Simulation summary

- Li2ReBr6 [P-31m]: HSE06 (remark: not the ground state; doubtful: it includes the strain energy of another functional's geometry) energy of formation -1.06 eV per atom